Computed values

A (11$\bar{2}$0)-oriented surface of CrTi$_{2}$MoN$_{4}$ [P3m1] (7.0 Å film) was studied in LDA (remark: doubtful: the average over energy may be far from the value at the Fermi level itself, and can even change the other way), where its near-Fermi-level density of states (DOS, window half-width ≈ 0.2 eV) equals 0.617 states/eV per atom.
Zr$_{2}$SeTe$_{3}$ [Pm] was studied in MS1, where its near-Fermi-level density of states (DOS, window half-width ≈ 0.2 eV) equals 0.185 states/eV per atom.
In$_{Au}$ in Ni$_{2}$AuSn$_{4}$ [R$\bar{3}$m] (1 in 4) was studied in r²SCAN+rVV10+SOC (remark: doubtful: it includes the strain energy of another functional's geometry), where its substitution energy equals 0.59 eV.
Within r²SCAN, a (101)-oriented surface of Cu$_{2}$ZrF$_{8}$ [I422] (9.4 Å film) is found to have a surface energy γ of 0.51 J/m^2.
Within mBEEF, Sb$_{As}$ (site 3 of 4) in In$_{3}$GaP$_{2}$As$_{2}$ [R3m] (1 in 12) (remark: doubtful: it includes the strain energy of another functional's geometry) is found to have a substitution energy of 0.73 eV.
Within HSE06+D3(BJ), a sheet of HfTi2VSe8 [P2/m] (1 layer) is found to have a near-Fermi-level density of states (DOS, window half-width ≈ 0.2 eV) of 0.123 states/eV per atom, a spin polarisation near the Fermi level of 41.88 % and a highest spin moment of any atom of 1.464 μB.
Within LDA, neutral Va$_{As}$ (site 3 of 4) in InAl$_{5}$P$_{2}$As$_{4}$ [P1] (24-atom cell) (remark: doubtful) is found to have a net spin magnetisation per cell of 0.001 μB and a highest spin moment of any atom of 0.000 μB.
A neutral Ti vacancy (site 1 of 2) in Ti3FePd12 [P-6m2] (48-atom cell, from the pure elements) was studied in GGA-PBEsol, where its formation enthalpy equals 4.18 eV.
Neutral Ir$_{i}$ in CaTi$_{2}$Ir$_{2}$ [I4/mmm] (25-atom cell, from the pure elements) was studied in vdW-DF-C09 (remark: doubtful: it includes the strain energy of another functional's geometry), where its formation enthalpy equals 0.81 eV.
Within N12, the (11-20) surface of LaRuSbO6 [P312] (7.9 Å film) is found to have a magnetization M of 0.22 μB per atom.
In$_{Cd}$ (site 1 of 2) in Cd$_{2}$Zn$_{2}$S$_{3}$Se [R3m] (1 in 8) was studied in TM (remark: doubtful: it includes the strain energy of another functional's geometry), where its substitution energy equals 0.97 eV.
Cu5Si [P-62m] was studied in PET-OMAD-S (machine-learned potential), where its shear modulus (VRH average) equals 48.73 GPa, its VRH Young's modulus equals 131.4 GPa, its C$_{11}$ equals 203.7 GPa, its C$_{12}$ equals 128.6 GPa, its C$_{13}$ equals 95.07 GPa and its C$_{33}$ equals 260.4 GPa.
Y$_{6}$As$_{4}$PBi [C2/m] was studied in GGA-PBEsol, where its E$_{form}$ equals -1.47 eV atom⁻¹.
Within r²SCAN+SOC, neutral Sn$_{Pd}$ in PdAgCu$_{4}$Sn$_{2}$ [Pm] (32-atom cell, from the pure elements) (remark: doubtful: it includes the strain energy of another functional's geometry) is found to have a formation enthalpy of 2.28 eV.
The (110) surface of Pd3Te2 [Cmcm] (11.1 Å film) was studied in r²SCAN, where its mean nearest-neighbour (NN) spacing equals 2.634 angstrom, its height difference between the highest and lowest nuclei in the film equals 9.855 angstrom and its smallest interatomic separation equals 2.555 angstrom.
Within SG4, Zr$_{Pd}$ in kotulskite (PdTe) [P6$_{3}$/mmc] (1 in 16) (remark: doubtful: it includes the strain energy of another functional's geometry) is found to have a substitution energy of -0.49 eV.
Within GGA-PBEsol, a (110)-oriented surface of Nb$_{3}$IrPt$_{2}$ [P4/mmm] (6.0 Å film) is found to have a surface energy γ of 2.76 J/m^2.
As$_{Si}$ (site 2 of 4) in HfTi$_{4}$Mo$_{3}$Si$_{8}$ [Pmm2] (1 in 16) was studied in MS-B86bl, where its near-Fermi-level density of states (DOS, window half-width ≈ 0.4 eV) equals 0.560 states/eV per atom.
Within r²SCAN+SOC, Ag$_{Zn}$ in Pt$_{2}$PdZn$_{4}$ [I4/mmm] (1 in 16) (remark: doubtful: it includes the strain energy of another functional's geometry) is found to have a substitution energy of 0.87 eV.
A (110)-oriented surface of CrB-type YGe [Cmcm] (11.8 Å film) was studied in r²SCAN, where its mean nearest-neighbour (NN) spacing equals 2.799 angstrom, its height difference between the highest and lowest nuclei in the film equals 10.39 angstrom and its smallest interatomic separation equals 2.673 angstrom.
Within r²SCAN, IrRh$_{3}$P$_{8}$ [P1] is found to have an E$_{form}$ of -0.76 eV atom⁻¹.
A (010)-oriented surface of La$_{3}$NiSi$_{3}$ [Imm2] (8.7 Å film) was studied in HSE, where its computed band gap equals 0.00 eV.
CaPb$_{4}$S$_{5}$ [Immm] was studied in GGA-PBEsol, where its transverse sound velocity v$_{t}$ of the polycrystalline aggregate equals 2.199 km/s and its θ$_{D}$ from the mean sound velocity equals 248.7 K.
Within SG4, neutral Va$_{La}$ in LaScSn$_{6}$ [P4/mmm] (32-atom cell, from the pure elements) (remark: doubtful: it includes the strain energy of another functional's geometry) is found to have a formation enthalpy of 2.89 eV.